Simulation summary

r2SCAN+U run on rhombohedral B2 Hf1 Ni1 O6 (space group R-3) finished: lowest optical phonon frequency at Γ = 160 1/cm